Task: estimate the r2SCAN result for vanadium substituting for Mo in majindeite (Mg2Mo3O8) (site fraction 1/6).
Answer: net spin magnetic moment per cell 1 Bohr magnetons and maximum site-projected spin moment 0.636 Bohr magnetons

Task: estimate the rVV10 result for a sheet of monoclinic Hf3VSe6Te2 (No. 6) (thickness 1 layer).
Answer: mean density of states in a window of roughly ±0.2 eV centred on E_F 0.441 states/eV per atom, spin polarization ratio near the Fermi energy 75.99 % and maximum site-projected spin moment 1.434 Bohr magnetons